Computed values

- HfO$_2$(-111) (monoclinic, clean surface), band of the antisymmetric C-H stretch of CH3 bonded to N (the higher in wavenumber of 2 such; one mode per cell) at the reacting site after the step SiMe3(NMe2) → SiMe3* + NMe2*, cell area 1.3 nm²: rev-vdW-DF2 (remark: such values missed their lab check in r2SCAN+rVV10; the product may have lower forms) harmonic vibrational frequency 2987 cm⁻¹
- β-Si$_3$N$_4$(0001) with 6.0 NH$_2$/nm² and 6.0 NH/nm², band of the rock of CH3 bonded to N (the highest in wavenumber of 3 such; 3 modes per cell) at the reacting site after the step N-H* + Hf(NMe2)4 → N-Hf(NMe2)3* + HNMe2, cell area 1.5 nm²: DFT (PBEsol) (remark: such values missed their lab check in r2SCAN+rVV10; the product may have lower forms) intensity-weighted centroid of the harmonic frequencies 1211 cm⁻¹
- (OH + H)/Ge(100)-(2×1) with one pair on every dimer and all pairs oriented alike along the row, band of the rock of CH3 bonded to Si (mixed with the antisymmetric Si-C stretch of CH3 bonded to Si; the 3rd highest in wavenumber of 3 such; 3 modes per cell) at the reacting site after the step O-H* + SiMe3(NMe2) → O-SiMe3* + HNMe2, cell area 1.3 nm²: DFT (PBEsol) (remark: the product may have lower forms) intensity-weighted centroid of the harmonic frequencies 662 cm⁻¹
- saturated AlN(10-10) with one Al–NH$_2$ bond per topmost Al and one N–H bond per topmost N, band of the Mo-Cl stretch of Cl bonded to Mo (one mode per cell) at the reacting site after the step N-H* + MoO2Cl2 → N-MoO2Cl* + HCl, cell area 0.9 nm²: DFT (PBEsol) (remark: the product may have lower forms; less sure, as it couples to atoms that were held) harmonic vibrational frequency 312 cm⁻¹
- hydroxylated MgO(111), with 13.1 bridging OH per nm², band of the symmetric Si-C stretch of CH3 bonded to Si (one mode per cell) at the reacting site after the step O-H* + SiMe3(NMe2) → O-SiMe3* + HNMe2, 0.9 nm² cell: r2SCAN+rVV10 (remark: such values missed their lab check in r2SCAN+rVV10; the product may have lower forms) harmonic vibrational frequency 617 cm⁻¹, harmonic wavenumber after deuteration (H → D) 553 cm⁻¹
- otherwise hydrogen-terminated 4H-SiC(0001) surface, band of the bend of SiH bonded to three C (2 modes per cell) at the reacting site before the step Cl* + H* → HCl(g) (at two neighbouring top atoms (Si-Cl and Si-H)), cell area 1.0 nm²: rev-vdW-DF2 (remark: less sure, as it couples to atoms that were held) intensity-weighted centroid of the harmonic frequencies 763 cm⁻¹
- orthorhombic disilicon dinitride oxide in Cmc2$_1$, H–P defect pair (H$_{\mathrm{i}}$–P$_{\mathrm{Si}}$), charge 0, C1 symmetry, local vibrational mode: the highest of 4, mainly a stretch of P-H: PBEsol at r2SCAN's lattice harmonic frequency 2252 cm⁻¹
- α-quartz silica, K–C defect pair (K$_{\mathrm{i}}$–C$_{\mathrm{O}}$), charge 0, C1 symmetry, local vibrational mode: the highest of 2, in a phonon gap: DFT (r2SCAN) (remark: its lab check passed, but had no case like this) harmonic frequency 982 cm⁻¹, ω$_{harm}$ (¹²C → ¹³C at the defect's C) 953 cm⁻¹
- bare Cu(111) surface, band of the antisymmetric C-H stretch of CH3 bonded to C (the higher in wavenumber of 2 such; one mode per cell) at the reacting site after the step EtSH → SEt* + H* (EtSH dissociates at a bond to H), cell area 0.9 nm²: r2SCAN+rVV10 (remark: such values missed their lab check in r2SCAN+rVV10; the product may have lower forms) harmonic vibrational frequency 3099 cm⁻¹, anharmonic wavenumber ν̃_anh (Morse approximation) 2970 cm⁻¹, harmonic wavenumber after deuteration (H → D) 2295 cm⁻¹
- dimerized Si(100) slab (2×1 reconstruction, one terminal H per dimer atom), band of the antisymmetric C-H stretch of CH3 bonded to N (one mode per cell) at the reacting site after the step Si-H* + Hf(NEtMe)4 → Si-NEtMe* + HfH(NEtMe)3, cell area 1.2 nm²: rev-vdW-DF2 (remark: the product may have lower forms) harmonic vibrational frequency 3001 cm⁻¹
- gallium phosphide, P self-interstitial (P$_{\mathrm{i}}$), charge +1, Cs symmetry, local vibrational mode: the 5th highest of 6 found about its light atoms, mostly of atoms other than the defect's P, in a phonon gap: DFT (r2SCAN) (remark: its lab check passed, but had no case like this; further local modes may be missing) harmonic frequency 316 cm⁻¹
- GaN(0001), with NH2 on three in four of the top Ga atoms and NH3 on the rest, band of the torsion of NH2 bonded to Ga (the 4th highest in wavenumber of 4 such; 2 modes per cell), 1.0 nm² cell: r2SCAN+rVV10 (remark: the slab has an unscreened polarization field; less sure, as it couples to atoms that were held) intensity-weighted centroid of the harmonic frequencies 359 cm⁻¹
- hydroxylated monoclinic ZrO$_2$(-111) (bridging OH density 4.5 nm⁻²), band of the antisymmetric Mo-O stretch of O bonded to Mo and Zr (2 modes per cell) at the reacting site after the step O-H* + MoO2Cl2 → O-MoO2Cl* + HCl, cell area 1.3 nm²: DFT (PBEsol) (remark: such values missed their lab check in r2SCAN+rVV10; the product may have lower forms) intensity-weighted centroid of the harmonic frequencies 807 cm⁻¹
- H-saturated Si$_{0.5}$Ge$_{0.5}$(100)-(2×1) with one H per dimerized surface atom, band of the Hf-Si stretch of Si bonded to three Ge and Hf (mixed with the motion of the slab's own bonds; Hf-Cl stretch of Cl bonded to Hf; one mode per cell) at the reacting site after the step Si-H* + HfCl4 → Si-HfCl3* + HCl, cell area 1.2 nm²: rev-vdW-DF2 (remark: one random arrangement of the alloy; the product may have lower forms; less sure, as it couples to atoms that were held) harmonic vibrational frequency 375 cm⁻¹
- 2H-tungsten diselenide in P6$_3$/mmc, Nb–N defect pair (Nb$_{\mathrm{W}}$–N$_{\mathrm{Se}}$), 2H polytype, at the measured lattice, charge 0, Cs symmetry, local vibrational mode: the 2nd highest of 3, mainly a stretch of Nb-N: DFT (r2SCAN) harmonic frequency 587 cm⁻¹, harmonic wavenumber after ¹⁴N → ¹⁵N isotopic substitution at the defect N atom 569 cm⁻¹
- gaseous LuOF⁺, doublet, cation of: fluorooxolutetium: ωB97X-D3(BJ) vibrational wavenumber in the harmonic approximation (mode 1 out of 3, lowest first) 140 cm⁻¹, vibrational wavenumber in the harmonic approximation (mode 2 out of 3, lowest first) 634 cm⁻¹, vibrational wavenumber in the harmonic approximation (mode 3 out of 3, lowest first) 681 cm⁻¹
- hexagonal lanthanum oxide in P-3m1, interstitial H atom (H$_{\mathrm{i}}$), charge +1, Cs symmetry, local vibrational mode: the 3rd highest of 3, a bend or wag of H across its bond to O: HSE06 at r2SCAN's lattice (remark: its lab check passed, but had no case like this; the structure may be metastable in r2SCAN; may lie within the host's longitudinal optical band) harmonic frequency 618 cm⁻¹
- monoclinic IGZO in P2/m, N–N defect pair (N$_{\mathrm{O}}$–N$_{\mathrm{O}}$), Ga and Zn ordered in rows, charge -1, C1 symmetry, local vibrational mode: the highest of 2: RPBE at r2SCAN's lattice (remark: its lab check passed, but had no case like this) harmonic frequency 725 cm⁻¹
- gaseous SiF3⁻, singlet, anion of: silicon trifluoride: ωB97X-D3(BJ) vibrational wavenumber in the harmonic approximation (mode 1 out of 6, lowest first) 279 cm⁻¹, vibrational wavenumber in the harmonic approximation (mode 2 out of 6, lowest first) 280 cm⁻¹, vibrational wavenumber in the harmonic approximation (mode 3 out of 6, lowest first) 400 cm⁻¹, vibrational wavenumber in the harmonic approximation (mode 4 out of 6, lowest first) 692 cm⁻¹, vibrational wavenumber in the harmonic approximation (mode 5 out of 6, lowest first) 693 cm⁻¹, vibrational wavenumber in the harmonic approximation (mode 6 out of 6, lowest first) 720 cm⁻¹
- α-Al2O3 in R-3c, vacancy of O next to interstitial H, charge +1, C2 symmetry, local vibrational mode: the 2nd highest of 3: DFT (r2SCAN) (remark: the H fills the vacancy) harmonic frequency 1136 cm⁻¹
- tetragonal hafnium silicate in I4$_1$/amd, substitutional B on the Si site (B$_{\mathrm{Si}}$), charge -1, D2d symmetry, local vibrational mode: the 2nd highest of 3, 2-fold degenerate, in a phonon gap: PBEsol at r2SCAN's lattice (remark: its lab check passed, but had no case like this) harmonic frequency 787 cm⁻¹
- bixbyite yttrium oxide, vacancy–Si defect pair (v$_{\mathrm{Y}}$–Si$_{\mathrm{Y}}$), charge -2, C1 symmetry, local vibrational mode: the highest of 4, mainly a stretch of O-Si: DFT (r2SCAN) (remark: its lab check passed, but had no case like this) harmonic frequency 872 cm⁻¹, harmonic LVM frequency ω with ³⁰Si instead of ²⁸Si as the defect Si atom 859 cm⁻¹, harmonic wavenumber after ¹⁶O → ¹⁸O isotopic substitution of one oxygen atom 1.64 Å from the defect's silicon 848 cm⁻¹
- gaseous AsCl2, name: arsenic dichloride: ωB97X-D3(BJ) vibrational wavenumber in the harmonic approximation (mode 1 out of 3, lowest first) 169 cm⁻¹, vibrational wavenumber in the harmonic approximation (mode 2 out of 3, lowest first) 420 cm⁻¹, vibrational wavenumber in the harmonic approximation (mode 3 out of 3, lowest first) 444 cm⁻¹